Computed values

GeO2 in Cc, +0.75% biaxial strain in the (001) plane; PBE (remark: doubtful); hole effective mass (harmonic mean over directions): 4.978 mₑ
TiNi2Au in Fm-3m; PET-OMat-S (machine-learned potential); formation energy from the elements: -0.32 eV per atom
rock-salt HfC in Fm-3m; PBE; isotropic Poisson ratio (VRH): 0.196; longitudinal wave speed cL in a polycrystal: 6.201 km/s; polycrystalline transverse sound velocity: 3.811 km/s; Debye characteristic temperature from elastic data: 538.9 K; vs lab value: Poisson's ratio 0.166 (ceramic), Debye temperature 549 K (calorimetric, per gram-atom of alloy, low-temperature heat capacity)
Zr5Mn5Si6 in P31m; r2SCAN (remark: doubtful: it includes the strain energy of another functional's geometry); formation energy from the elements: -0.50 eV per atom